Q: What does r2SCAN on HSE06 geometries give for the H_i-Sr_Hf associate in ordered Hf0.5Zr0.5O2 (Pc, #7) (polar orthorhombic phase, Hf and Zr in alternate (001) planes, charge 0, spin 1/2, about C1 symmetry, nucleus: Sr with 8 O at 2.30 to 3.03 Å and 1 H at 2.81 Å, part of the defect, 2.32 Å from the atom with the most spin) (remark: this charge is never the stable one; the isotropic part lacks core polarization)?
A: The isotropic ⁸⁷Sr hyperfine coupling constant is -25.2 MHz and the ⁸⁷Sr anisotropic hyperfine coupling b (A∥ = a + 2b) is -7.27 MHz.

Task: estimate the r2SCAN on r2SCAN+rVV10 geometries result for a C atom (bonded to O and W; one of 6 alike) of intact adsorbed W(CO)6 on amorphous Al2O3 with 7.2 F atoms/nm² (coverage = 0.90/nm2) (remark: one small patch, and a learned potential made the glass; the surface is metastable, as it has a lower form).
Answer: ground-state Bader charge of C 0.88 e, Bader charge of C with the core hole (hole charge included) 0.34 e, change in adsorbate Bader electron population from the ground state to the core-hole state (overestimates electron transfer) 0.06 and highest minus lowest initial-state C 1s core-level shift (CLS) among like atoms 0.55 eV

Q: What does LAK on r2SCAN geometries give for an O atom (bonded to 2 Ga; 2.64 Å from the defect) at an O vacancy with one H 2.6 Å away (charge -1; as H on metal; the missing O was bonded to 4 Ga; the metals nearest to the vacant site are Ga at 1.5 Å, Ga at 1.8 Å, Ga at 2.3 Å, Ga at 2.3 Å and Ga at 3.3 Å) in amorphous form of Ga2O3 (remark: such values missed their lab check; a learned potential made the glass; metals trap two of the electrons)?
A: The ¹⁷O quadrupolar coupling constant C_Q is -5.89 MHz.

Q: What does BEEF-vdW on rescaled rev-vdW-DF2 geometries give for Nb substituting for one Ru atom in the top layer of the Al/Ru-terminated RuAl(110) surface (remark: the same calculation in rev-vdW-DF2 missed its lab check on pure metals)?
A: The Nb_Ru defect formation energy with chemical potentials from solid Nb and solid Ru is 0.14 eV and the segregation energy ΔE_seg referenced to a like site 4.2 Å beneath the surface (negative values favour this site) is -0.42 eV.

Task: estimate the PBEsol result for the band of the O-H stretch of hydrogen-bonded OH bonded to two Hf (one mode per cell) at the reacting site before the step O-H* + GaEt3 → O-GaEt2* + C2H6 on hydroxylated monoclinic HfO2(-111), with 2.3 terminal OH and 2.3 bridging OH per nm² (1.3 nm² cell).
Answer: average length of the bonds undergoing the stretching vibration 1.030 Å

Task: estimate the r2SCAN on PBEsol geometries result for tungsten atoms randomly occupying aluminum lattice sites in CuAl2 (copper dialuminide) (I4/mcm, #140) (9% of Al sites, equivalent to 6.2 per 100 total lattice sites).
Answer: DOS at EF 0.34 states/(eV atom)

Q: What does HSE06 give for Cd on In's site in bixbyite In2O3 (Ia-3) (charge +1, spin 1, on the In site with 6 O at a mean 2.19 Å, about C2 symmetry) (remark: a lower, rearranged state exists)?
A: The total spin population on the Cd atoms is 0.07 electrons, the total spin population on the In atoms is -0.06 electrons and the total spin population on the O atoms is 1.99 electrons.

Q: What does PBEsol on HSE06 geometries give for the W_i defect in wurtzite gallium nitride (charge +2, spin 1, about Cs symmetry, nucleus: Ga with 4 N at 1.91 to 2.00 Å, 2.86 Å from the atom with the most spin)?
A: The Voronoi atomic spin population ρ is 0.020 electrons.